First-principles data

free-standing ZrO2 slab (parent phase: polar orthorhombic Pca21, orientation: (001), cation layers: 8), polar axis c, with 1 × (F⁻ added on the positive face and O replaced by F on the negative face) per 27 Å² cell | one-shot HSE06 on r2SCAN+rVV10 orbitals and geometries (remark: not checked against measurements; rough, as the bare film leaves this phase) | energy change from the bare film (per pair of charges put on the faces, taking up HF and giving off H2O, negative if favorable): -1.278 eV